Computed values

formula; space group; case; method; result
Zr2NiS4(010) surface; Cm, monoclinic; film 3.6 angstroms in thickness; r2SCAN+rVV10; surface formation energy 0.89 J/m^2
Zr2WMoS8; Pmm2, orthorhombic; -; GFN1-xTB (tight binding); average DOS within approximately ±0.4 eV of the Fermi level 0.516 states/eV per atom